First-principles data

| formula | system | functional | remark | result |
|---|---|---|---|---|
| surface reaction HF_ads + O_ads → OH_ads + F_ads on Mo(321) | - | harmonic transition-state theory on r²SCAN+rVV10//rev-vdW-DF2 | the same calculation in rev-vdW-DF2 missed its lab check on barriers | log10 of the forward rate constant in s⁻¹ at 200 °C, per site at unit coverages 12.2; log10 of the forward rate constant in s⁻¹ at 300 °C, per site at unit coverages 12.1; log10 of the forward rate constant in s⁻¹ at 400 °C, per site at unit coverages 12.1; log10 of the reverse rate coefficient in s⁻¹ per surface site at 300 °C, for unit coverages of the reacting species -0.1 |
| elementary step CH2CH2OH* + O* → CHCH2OH* + OH* on Ru(0001) | - | harmonic transition-state theory on rev-vdW-DF2 | this method missed its lab check on barriers | log10 of the forward rate constant in s⁻¹ at 200 °C, per site at unit coverages -0.5; log10 of the forward rate constant in s⁻¹ at 300 °C, per site at unit coverages 2.0; log10 of the forward rate constant in s⁻¹ at 400 °C, per site at unit coverages 3.7; log10 of the reverse rate coefficient in s⁻¹ per surface site at 300 °C, for unit coverages of the reacting species 5.0 |
| reaction RhCp(CO)2* → RhCp(CO)* + CO* on Rh(111) precovered with 5.7 NH per nm² | periodic surface cell of 1.57 square nanometres | harmonic transition-state theory on r²SCAN+rVV10//rev-vdW-DF2 | the same calculation in rev-vdW-DF2 missed its lab check on clean surfaces' barriers; the slab's lower magnetic state isn't used; may be too fast, as any rise to the separated fragments isn't counted | log10 of the forward rate constant in s⁻¹ at 200 °C 10.2; log10 of the forward rate constant in s⁻¹ at 300 °C 10.7; log10 of the forward rate constant in s⁻¹ at 400 °C 11.0; log10 of the reactive uptake coefficient at 300 °C, excluding site blocking by the layer 0.0 |
| Mo(NH3)Cl4* → Mo(HCl)(NH2)Cl3* on the Mo/N-terminated β-Mo2N(001) surface | - | harmonic transition-state theory on r²SCAN+rVV10//rev-vdW-DF2 | the same calculation in rev-vdW-DF2 missed its lab check on barriers; may include the slab's own magnetism | log10 of the forward rate constant in s⁻¹ at 200 °C -2.1; log10 of the forward rate constant in s⁻¹ at 300 °C 0.4; log10 of the forward rate constant in s⁻¹ at 400 °C 2.1; log10 kr (s⁻¹) for the reverse reaction at 300 °C 10.4 |